monoclinic hafnium zirconate (HfZrO<sub>4</sub>) in P2<sub>1</sub>/c, monoclinic
functional: DD-r2SCANH with spin-orbit coupling
excess of the least direct gap over the band gap by DD-r2SCANH: 0.00 eV